Simulation summary

compound	symmetry	case	theory	remark	surface energy σ [J m⁻²]
AuCuSn2(10-10) surface	#164	11.0 Å thick	PBEsol	-	0.82
W2MoSi6	C222	(001) surface, 19.9 Å film	PBEsol	doubtful: it includes the strain energy of another functional's geometry	2.33